formula & case & functional & vibrational frequency of H in the fixed host (lowest of three modes) [cm⁻¹] & vibrational frequency of H in the fixed host (middle of three modes) [cm⁻¹] & vibrational frequency of H in the fixed host (highest of three modes) [cm⁻¹] \\
\hline
subsurface interstitial H under the Si/Ti-terminated C54-TiSi2(131) surface & a < b < c setting, H coverage 1.4 nm⁻², lowest-energy site ≤ 2.15 Å deep & rev-vdW-DF2 & 503 & 1107 & 1405 \\